DFT results

Q: What does HISS give for the GaAlBi₂ (112̄0) surface [R3m] (slab thickness = 9.0 Å)?
A: The electron affinity is 3.7 eV.

Task: estimate the HISS result for La₃Cu₈Zn [P3m1].
Answer: density of states within about 0.4 eV of the Fermi level 0.448 states/eV per atom